Computed values

Q: What does MACE-MPA-0 (machine-learned potential) give for BaLaZnNbO6 [No. 1]?
A: The Hill-averaged shear modulus G_H is 44.45 GPa, the VRH-averaged elastic modulus E is 118.4 GPa, the VRH Poisson's ratio is 0.332, the polycrystalline P-wave velocity is 5.266 km/s, the polycrystalline transverse sound velocity is 2.640 km/s and the Debye temperature from elastic constants is 367.4 K.

Task: estimate the r²SCAN result for Nb6Pd7 [No. 166].
Answer: ΔH_f -0.16 eV/atom

Task: estimate the optB88-vdW result for W2Ru5Cu [No. 38].
Answer: average DOS within approximately ±0.2 eV of the Fermi level 0.841 states/eV per atom

Q: What does GGA-PBEsol give for Ca2SnO4 (calcium orthostannate) [No. 55] (-1.5% biaxial strain in the (010) plane) (remark: doubtful)?
A: The harmonic average of the effective mass of holes over crystal directions is 3.803 m₀.

Q: What does MACE-MPA-0+D3(BJ) (machine-learned potential) give for Cs4Rb4ZnHgBi4 [C2/m] (at 1.5 GPa)?
A: The average volume per atom is 46.0 Å³/atom.

Q: What does r2SCANh give for Sn2Ge3Se2Te3 [No. 44] (+3% uniaxial strain along [001])?
A: The calculated E_g (direct) is 0.473 eV.

Task: estimate the HISS result for ZrTiSi [No. 129].
Answer: average volume per atom 17.7 Å³/atom

Task: estimate the r²SCAN result for Cu3InSn3Bi [No. 25] (at 3 GPa).
Answer: maximum first-shell bond length around copper 2.819 Å and volumetric change -4.882 %